First-principles data

DFT-PBEsol predicts that ordered Hg0.8Cd0.2Se0.2Te0.8 [R3m] (on the lattice of Hg4ZnSeTe4) (remark: without LO-TO splitting) has a highest optical phonon frequency at Γ of 169 1/cm.